Computed values

Calculations on the neutral V(Ca) defect in CaMg2Rh in Pnma, #62 (supercell of 32 atoms) with HSE06 yield a density of states within about 0.4 eV of the Fermi level of 0.384 states/eV per atom.